Calculated properties

We ran optB86b-vdW on cobaltous carbonate (CoCO3) in #167 and found that its Co spin magnetic moment m_s is 2.46 μB.